| Compound | Symmetry | Case | Theory | Remark | Result |
|---|---|---|---|---|---|
| copper (Cu) | No. 225 | Si_Cu at the (111) extrinsic stacking fault | RPBE on r2SCAN geometries | not checked against measurements | segregation energy at the site closest to the fault plane (negative = bound) -0.062 eV |
| silicon carbide (SiC) | No. 216 | O substituting for C at the (110) antiphase boundary, after in-plane rigid-body translation from the ideal configuration, in the 0 charge state | r²SCAN | not checked against measurements | segregation energy at the site closest to the fault plane (negative = bound) -1.844 eV |
| zinc telluride (ZnTe) | No. 216 | Li in an interstitial site at the coherent twin boundary with (111) twin plane, rotation-type twin, total supercell charge +1 | r²SCAN | not checked against measurements | minimum segregation energy over sites in the planar fault, for the side of the polar fault on which the defect has the lower energy, negative if bound to the fault -0.031 eV |
| ruthenium (Ru) | No. 194 | Ga substituting for Ru at the (10$\bar{1}$1) coherent twin boundary | r²SCAN | not checked against measurements | E$_{seg}$ at the tighter in-plane site of the fault, negative for binding -0.485 eV |
| molybdenum (Mo) | No. 229 | substitutional V on the Mo site at the maximum of the generalized stacking fault energy (GSFE) curve for 1/2[11$\bar{1}$] slip on the (112) plane | RPBE on r2SCAN geometries | not checked against measurements | segregation energy at the site closest to the fault plane (negative = bound) 0.119 eV; segregation energy at the lowest-energy site near the fault (negative = bound) 0.067 eV |
| TiSi2 | Fddd | C on Si's site at the stacking fault on (001), with a shift of 1/4[110], axes b < a < c | r²SCAN | not checked against measurements; a lower structure may be missing | segregation energy at the site closest to the fault plane (negative = bound) -0.670 eV |
| indium phosphide (InP) | No. 216 | Sb substituting for In at the (111) coherent twin boundary, rotation-type twin, total supercell charge 0 | r2SCAN (VASP) | not checked against measurements | segregation energy at the site closest to the fault plane (negative = bound) -0.029 eV; segregation energy at the lowest-energy site near the fault (negative = bound) -0.076 eV; change in the fault energy per 1% of sites (of the In sites, estimated for a dilute random solution) -1.0 mJ/m² |
| silicon (Si) | No. 227 | O in an interstitial site at the coherent twin boundary with (111) twin plane, q = 0 | r2SCAN (VASP) | not checked against measurements | minimum segregation energy over the fault sites (E$_{seg}$ < 0 when bound) -0.016 eV |